Computed values

a learned potential, which relaxed it where DFT didn't gives hexagonal Ta$_7$Co$_3$B$_6$P$_2$ (space group P6/mmm) a volume, as a learned potential alone relaxes it of 11.34 Å³ per atom, a formation energy, as a learned potential alone relaxes it of -0.716 eV per atom and an energy above rivals, as a learned potential alone relaxes it of 98 meV per atom.
r²SCAN gives tetragonal La$_2$Os$_2$O$_{11}$ (space group I4/mmm) a net magnetic moment of 0.0 μB/atom.